DFT results

hybrid DFT (HSE06) run on tetragonal Zr4RuPd (#123), neutral Ru-site vacancy (V_Ru), pure-element reservoirs, 24-atom supercell (remark: doubtful: it includes the strain energy of another functional's geometry) finished: E_form = 2.3 eV